At the DD-PBE0 on HSE06 geometries level, Y on Al's site next to Y on Al's site in α-Al2O3 (R-3c) (charge +2, spin 1, about C1 symmetry, nucleus: O with 3 Al at 1.89 to 2.01 Å and 1 Y at 2.52 Å, 7.33 Å from the atom with the most spin) shows an isotropic ¹⁷O hyperfine constant A_iso of -27.0 MHz, a ¹⁷O dipolar hyperfine coupling T (A∥ = a_iso + 2T) of -51.8 MHz, a CQ(¹⁷O) of -11.0 MHz and an atomic spin population (Voronoi partitioning) of 0.647 electrons. At the PBEsol on HSE06 geometries level, Sc incorporated on the Hf sublattice neighboring Si incorporated on the Hf sublattice in polar orthorhombic HfO2 (Pca2_1, #29) (charge -2, spin 1/2, about C1 symmetry, nucleus: O with 3 Hf at 2.07 to 2.18 Å, 2.58 Å from the atom with the most spin) (remark: the electron may be partly the host's own) shows an isotropic ¹⁷O hyperfine constant A_iso of -21.8 MHz, a ¹⁷O dipolar hyperfine coupling T (A∥ = a_iso + 2T) of -3.08 MHz, a CQ(¹⁷O) of 1.31 MHz and an atomic spin population (Voronoi partitioning) of 0.034 electrons. At the DD-PBE0 on HSE06 geometries level, Cu incorporated on the Hf sublattice in hafnon (HfSiO4) (charge -1, spin 1, about C2v symmetry, nucleus: O with 1 Si at 1.63 Å, 1 Cu at 2.00 Å and 1 Hf at 2.14 Å, 2.0 Å from the atom with the most spin, mean of 2 alike) shows an isotropic ¹⁷O hyperfine constant A_iso of -30.6 MHz, a ¹⁷O dipolar hyperfine coupling T (A∥ = a_iso + 2T) of -21.1 MHz, a CQ(¹⁷O) of 5.55 MHz and an atomic spin population (Voronoi partitioning) of 0.237 electrons. At the PBEsol on HSE06 geometries level, C incorporated on the O sublattice neighboring Ti incorporated on the Hf sublattice in HfZrO4 (Pc, #7) (polar orthorhombic phase, Hf and Zr in alternate (001) planes, charge +1, spin 1/2, on the O site with 2 Hf and 1 Zr at a mean 2.11 Å, about C1 symmetry, nucleus: O with 1 Ti at 1.96 Å, 2 Zr at 2.14 to 2.28 Å and 1 Hf at 2.26 Å, 2.65 Å from the atom with the most spin) (remark: this charge is never the stable one) shows an isotropic ¹⁷O hyperfine constant A_iso of -9.54 MHz, a ¹⁷O dipolar hyperfine coupling T (A∥ = a_iso + 2T) of -4.04 MHz, a CQ(¹⁷O) of -0.82 MHz and an atomic spin population (Voronoi partitioning) of 0.027 electrons.